HSE06 ΔSCF on r2SCAN+rVV10 geometries gives a surface Zn atom (bonded to 3 O, and to N of the adsorbate; 0.3 Å above the adsorbate-free surface's top heavy atom) beside the adsorbed product of the step SiH2(NEt2)2 → SiH2(NEt2)* + NEt2* on unfunctionalized (10-10) face of ZnO in the wurtzite structure (surface coverage 0.75 nm⁻²) (remark: its lab check passed, but had no case like this; its calibration, in a metal, may not carry over; the product may have lower forms) a Zn 2p3/2 core ionization energy (relative to the vacuum level of the surface with no adsorbate, calibrated using one experimental peak) of 1027.13 eV.